Calculated properties

MACE-MPA-0 (machine-learned potential) gives Pb3Zr2SnO9 (space group Cm) a Debye temperature (elastic) of 335.1 K.
HSE06+D3(BJ) predicts that PtSnHfSe₆ (space group R3) (remark: doubtful: it includes the strain energy of another functional's geometry) has a heat of formation of -0.7 eV/atom.
r²SCAN gives a neutral F monovacancy (V_F) in RhNiF₆ (space group P312) (24 atoms per supercell) a total magnetic moment per cell of 8 Bohr magnetons and a highest spin moment of any atom of 1.806 Bohr magnetons.
HSE12s predicts that the (100) surface of MgInAl (space group P4/nmm) (10.8 Å film) has a work function of 3.9 eV.